Calculated properties

We ran DFT-PBEsol on orthorhombic Na3PTe4 (Pmn21) and found that its ΔHf is -0.44 eV atom⁻¹.

When orthorhombic cadmium titanium oxide (CdTiO3) (Pnma) (uniaxial strain ε = -0.8% along [001]) is calculated with EV93, the median optical transition energy is 5.026 eV.

We ran rVV10 on monoclinic C5H5NO3S (P21/c) (under 1.5 GPa) and found that its calculated smallest direct gap is 2.680 eV.

When tetragonal Ag2NiPd9 (P4/mmm) (biaxially strained by -3% in the (001) plane) is calculated with DFT-r2SCAN, the calculated energy gap is 0.00 eV.